First-principles data

1. Si(100)-(2×1):H with H–Si–Si–H dimers, Ga atom (in C2H6Ga; bonded to 2 C, and to Si of the surface) of the adsorbed product of the step Si-H* + GaMe3 → Si-GaMe2* + CH4, surface coverage 0.85 nm⁻²: r²SCAN ΔSCF on r²SCAN+rVV10 geometries (remark: its lab check passed, but had no case like this; its calibration, in a metal, may not carry over; the product may have lower forms) gallium 2p3/2 ionisation energy referred to the adsorbate-free surface's vacuum level after calibration against a single measured line 1121.81 eV
2. bare GaSb(110): PBEsol ΔSCF on r²SCAN+rVV10 geometries (remark: the substrate's Ga line converged slowly; its calibration, in a metal, may not carry over) interior Ga 2p3/2 XPS peak position (ca. 5 Å deep) on a vacuum-referenced binding-energy scale calibrated with one measured line 1121.41 eV